Calculated properties

electrically neutral 180° domain boundary in a monolayer of NbOF2 in the NbOI2 structure type, started within a pair of chains, two walls per 2 cells | PBEsol (remark: not checked against measurements; the wall may be at a saddle, and functionals differ widely) | domain wall energy (negative if stripe domains are favored) -1.79 meV/Å | maximum polar displacement between domain walls normalized to the single-domain value 1.09
uncharged 180° domain wall in a CuInP2S6-type monolayer of CuInP2Se6, at +2% biaxial strain, started between two rows of mobile ions, two walls per 2 cells | LDA (remark: not checked against measurements; the wall may be at a saddle, and functionals differ widely) | domain wall energy (negative if stripe domains are favored) 0.01 meV/Å | maximum polar displacement between domain walls normalized to the single-domain value 1
uncharged 180° domain wall in an SnS-type monolayer of Sn2STe (Sn and S above, Sn and Te below), relaxation started from a wall between two rows, 10 cells per pair of walls | LDA (remark: not checked against measurements; the wall may be at a saddle, and functionals differ widely) | domain wall energy (negative if stripe domains are favored) 27.90 meV/Å | DW thickness via the steepest gradient between neighbouring rows 4.6 angstrom | maximum polar displacement between domain walls normalized to the single-domain value 0.99